Computed values

Calculations on a neutral interstitial O atom in monoclinic Au8Pd4Ca (space group No. 12) (26-atom supercell, elemental reference states) with HSE06 hybrid DFT (remark: doubtful: it includes the strain energy of another functional's geometry) yield a formation energy of 0.16 eV.

Calculations on the (110) surface plane of tetragonal ZnZrSc2 (space group No. 123) (d_slab = 4.5 Å) with HSE06 hybrid DFT (remark: doubtful: it includes the strain energy of another functional's geometry) yield a surface formation energy of 1.24 J/m2.